First-principles data

[r²SCAN+rVV10] KNb2O4 (space group Pmm2): E_form = -2.63 eV atom⁻¹
[r²SCAN+rVV10] Si2O3ClF (space group P1, No. 1): E_form = -2.81 eV atom⁻¹
[r²SCAN] Cs2AgAs2O7 (space group Cm, No. 8): E_form = -1.38 eV atom⁻¹
[HSE] TlCdO2Cl (space group C2/m, No. 12): E_form = -0.83 eV atom⁻¹
[r²SCAN] UPt2Au2 (space group I4/mmm, No. 139): E_form = -0.43 eV atom⁻¹
[r²SCAN] BaMn2As2O (space group P4/mmm, No. 123): E_form = -1.25 eV atom⁻¹
[r²SCAN] B20 CoGe (space group P213): E_form = -0.02 eV atom⁻¹
[r²SCAN] Ra2ScNbO6 (space group Amm2): E_form = -3.28 eV atom⁻¹
[GGA-PBE] cubic perovskite NaMoO3: E_form = -2.02 eV atom⁻¹
[GGA-PBE] Li2CaSn (space group P63/mmc): E_form = -0.37 eV atom⁻¹
[r²SCAN+rVV10] Cu2SO4 (space group Fddd, No. 70): E_form = -1.00 eV atom⁻¹; vs experimental value: formation enthalpy = -748 kJ/mol, or -1.11 eV/atom (298.15 K)
[r²SCAN+U] Cs3CoO3(O3) (space group C2/m, No. 12): E_form = -1.10 eV atom⁻¹